Calculated properties

dangling-bond center Ga2In≡As• with added H near the interface of Al2O3-capped In0.5Ga0.5As(110), 0.6 Å into the In0.5Ga0.5As from interface 1, the upper (110) face of In0.5Ga0.5As against Al2O3 by HSE (remark: one site in one model; shallow levels aren't counted; a lower structure may be missing) -> stable charge across the gap of In0.5Ga0.5As 0.00 e